Calculated properties

Crystal  Space group  Case  Functional  Remark  Result
Pb2Si3C3Sn2  #160  P = 4 GPa  DFT (LDA)  -  V/N 16.8 Å3/atom
ordered In0.5Al0.5P0.5Sb0.5  #25  uniaxial strain ∥ [001]: +2.4%, transverse dimensions constant  DFT-PBEsol  doubtful: the gap is so narrow that the bands may be crossed or inverted  computed bandgap 0.13 eV
AlGa5N6  #8  -  SCAN  -  computed bandgap 2.55 eV
YTaCu2Si4  #99  +2.4% equibiaxial strain in (110), other strain components zero  MACE-MPA-0 (machine-learned potential)  -  strain energy 16.78 meV atom⁻¹; mean in-plane stress σ_∥ (positive = tensile) 6.574 GPa
MnFeNi2  Pmmm  -  MEAM (force field)  doubtful: it relaxed to a cell whose proportions differ from the given one's by over 8%  Voigt–Reuss–Hill shear modulus 69.30 GPa; Young's modulus (Voigt–Reuss–Hill average) 183.5 GPa; polycrystalline Poisson's ratio ν (Hill average) 0.324; longitudinal sound velocity v_l (polycrystalline) 5.707 km/s; polycrystalline shear wave velocity 2.913 km/s; Debye temperature from elastic constants 429.3 K
Nb2Mo2CO3  #156  -  DFT-PBEsol  -  mass per unit volume 8.432 g/cm3; ⟨d_NN⟩ 2.155 Å; lattice constant a 2.834 Å; cell parameter along the c axis 12.39 Å; average distance from the O site to its 6 nearest neighbors 2.291 Å
ZrSnS4  -  sheet  DFT-PBE  -  computed smallest direct gap 0.891 eV
CuGaOTe  P3m1  -  MACE-MPA-0 (machine-learned potential)  -  V/N 19.3 Å3/atom